Simulation summary

compound, system, theory, remark, "E_seg,FS (substitutional site in bulk CuAl₂, solute on the CuAl₂ fracture surface, negative if favourable) [eV]"
θ-CuAl₂(001) (Al-terminated)/TiN(001) CSL interface with Co in place of Al, "one solute atom per 0.72 nm², with TiN strained 0.3% and 0.3% to fit a 1:4 surface-cell match at 0° rotation", r²SCAN, "not checked against measurements; an idealized interface, with no sites tried inside the TiN", -0.25